SrBi2HfO6 (R3); PBEsol; static εr: 37.7
Ba2ZnTe2F2 (P-4m2), +1.12% shear strain between [001] and [100]; r2SCAN; static εr: 12.1
2H-YCuO2, -0.8% uniaxial strain along [0001]; r2SCAN; static εr: 10.3
GaAl2B2N5 (Imm2); PBEsol; static εr: 10.5
RbAgSi2 (P4/mmm); r2SCAN (remark: doubtful); static εr: 6.0
BaSnO3 (barium tin oxide) (Cmcm); PBEsol; static εr: 14.6 [measured: BaSnO3 (cubic perovskite, Pm-3m): static permittivity 18]
Ba2GaNbO6 (Fm-3m), +3% biaxial strain in the (111) plane, other dimensions held; r²SCAN+D3(BJ)-ATM; static εr: 81.8
K3Ag3Sb2 (R-3m); r2SCAN; static εr: 12.5
Be4SO3 (Amm2), +1% biaxial strain in the (001) plane; r²SCAN+D3(BJ); static εr: 9.0
GePtO4 (I41md); PBEsol (remark: doubtful); static εr: 13.5
ordered Mg0.5Zn0.5KF3 (Fm-3m); r2SCAN; static εr: 7.1
CsNO3 (caesium nitrate) (Pmmn), +2% biaxial strain in the (100) plane, other dimensions held; r2SCAN; static εr: 6.1 [measured: unstrained CsNO3 (phase not stated): static permittivity 9.4 (in the basal plane, 298 K, at 500 kHz)]
CaMgSn2O6 (R3); r2SCAN; static εr: 10.3
Na3Ba3AsSb2 (P-62m); PBEsol (remark: doubtful); static εr: 18.5
Bi2GeO5 (Cmc21), +1.5% biaxial strain in the (100) plane, other dimensions held; PBEsol; static εr: 32.7
ZrTi2O6 (Cm), at 10 GPa; r²SCAN+D3(BJ); static εr: 30.0
MgBeH2F2 (C2); r2SCAN; static εr: 3.6
NaAuF4 (I4/mcm); PBEsol; static εr: 5.4
ZnIn2Se4 (zinc indium selenide) (P-42m); PBEsol (remark: doubtful); static εr: 11.9
KNaLiVTe4 (I-4); r²SCAN+D3(BJ) (remark: doubtful); static εr: 13.4
Rb2Ag2TiSe4 (C222); r²SCAN+D3(BJ); static εr: 8.8
BeNa2SiSe4 (I-4); PBEsol; static εr: 10.2
BaBO3 (P1); PBEsol; static εr: 8.7
SrSiF6 (strontium fluorosilicate) (Fm-3m); PBEsol; static εr: 4.2
MgZn2S3 (Cmc21); PBEsol; static εr: 8.1
LiCd2GaS4 (I-42m); r²SCAN+D4; static εr: 8.2
β-germanium(IV) nitride (P63/m), +1.2% shear strain between [1-100] and [11-20]; r2SCAN; static εr: 9.3 [measured: Ge3N4 (amorphous): static permittivity 8 (film, vapor deposited, average over growth temperatures)]
LaBiAl2O6 (Imm2); r2SCAN; static εr: 53.9
Mg3PI3 (Pm); r2SCAN; static εr: 6.5
ordered Mg0.5Zn0.5Te (Pmc21); r2SCAN; static εr: 8.8
BiNbO4 (bismuth orthoniobate) (I41/a); PBEsol; static εr: 38.8 [measured: BiNbO4 (phase not stated): static permittivity 43 (ceramic, at microwave frequency, Nb may be partly substituted by V)]
ordered KSbS0.5TeSe0.5 (P1); PBEsol (remark: doubtful); static εr: 18.5